Simulation summary

Q: What does MACE-MPA-0 (machine-learned potential) give for Ga2Al2As3Sb (space group Cmm2) (+1% uniaxial strain along [010]) (remark: without LO-TO splitting)?
A: The highest phonon wavenumber at q = 0 (without LO–TO splitting) is 318 cm⁻¹.

Task: estimate the PBEsol result for CoSiN2 (space group P63/mmc) (on the lattice of CoCN2) (remark: without LO-TO splitting).
Answer: highest phonon wavenumber at q = 0 (without LO–TO splitting) 1325 cm⁻¹

Task: estimate the MACE-MPA-0 (machine-learned potential) result for CsTlCaBrI3 (space group Imm2) (remark: without LO-TO splitting).
Answer: highest phonon wavenumber at q = 0 (without LO–TO splitting) 187 cm⁻¹

Task: estimate the PET-MAD-S 1.6 (machine-learned potential) result for RuV2Ti (space group F-43m, no. 216) (at 6 GPa) (remark: without LO-TO splitting).
Answer: highest phonon wavenumber at q = 0 (without LO–TO splitting) 287 cm⁻¹

Task: estimate the PET-OMAD-S+D3(BJ) (machine-learned potential) result for Hg2CdMgSe4 (space group I-42m, no. 121) (+1.6% [100] uniaxial strain) (remark: without LO-TO splitting).
Answer: highest phonon wavenumber at q = 0 (without LO–TO splitting) 290 cm⁻¹

Task: estimate the r2SCAN result for Rb2CdF4 (space group I4/mmm) (-0.8% biaxial strain in the (001) plane) (remark: without LO-TO splitting).
Answer: highest phonon wavenumber at q = 0 (without LO–TO splitting) 452 cm⁻¹

Task: estimate the HSE06 result for Mg3HgSe3Te (space group P3m1, no. 156) (under biaxial strain of +2.4% in the (11-20) plane, other dimensions fixed) (remark: without LO-TO splitting).
Answer: highest phonon wavenumber at q = 0 (without LO–TO splitting) 280 cm⁻¹

Q: What does r2SCAN give for hexagonal CoMnGe (space group P63/mmc, no. 194) (remark: without LO-TO splitting)?
A: The highest phonon wavenumber at q = 0 (without LO–TO splitting) is 301 cm⁻¹.